Calculated properties

[r²SCAN+rVV10] PtTe2Se2 (C2/m): layer thickness between outermost nuclei = 3.76 Å, layer spacing in the crystal = 6.66 Å, shortest contact between layers = 3.86 Å
[r²SCAN+U+rVV10] MnF4 (P21/c): layer thickness between outermost nuclei = 4.27 Å, layer spacing in the crystal = 5.30 Å, shortest contact between layers = 2.82 Å